Simulation summary

## Cu2SnSTeSe [P21]
TASK results
computed smallest direct gap: 0.189 eV

## SrHfIrAl [F-43m]
SCAN results
hole mass (harmonic mean over directions): 0.328 m_e

## Pd2Cd3 [P-3m1]
optB88-vdW results
remark: without LO-TO splitting
highest zone-center phonon frequency: 175 cm-1

## Ta2SnVS8 [Pmm2]
r2SCAN+rVV10 results
density of states within about 0.4 eV of the Fermi level: 0.306 states/eV per atom
spin polarisation near the Fermi level: -18.57 %
largest spin moment on one atom: 1.480 μB

## Zr3MoPt2Si3 [Amm2]
DFT (PBEsol) results
density of states within about 0.2 eV of the Fermi level: 0.307 states/eV per atom
shear modulus (Hill average): 102.7 GPa
Young's modulus (Hill average): 262.6 GPa
Poisson's ratio (Hill average): 0.278
longitudinal speed of sound in a polycrystal: 5.897 km/s
transverse speed of sound in a polycrystal: 3.268 km/s

## FeCoPd2P2 [P-4m2]
rSCAN results
density of states within about 0.4 eV of the Fermi level: 0.532 states/eV per atom

## LaPdMnGe2 [I-4m2], (110) biaxial strain, ε∥ = +2%, ε⊥ = 0
SevenNet-0 (machine-learned potential) results
lowest optical phonon at the zone centre (negative if imaginary): 57.34 cm⁻¹

## CaCdSn3O8 [Cm]
r2SCAN+rVV10 results
volume: 14 Å³/atom